Calculated properties

Formula; Case; Theory; Shortest bond from adsorbate W to surface F [Å]; Largest Δd(W-Cl) on adsorption [Å]
WCl5 on alpha-cristobalite SiO2(101) bearing 4.9 surface F per nm²; molecularly adsorbed at 0.61 per nm²; r²SCAN+rVV10; 2.53; 0.113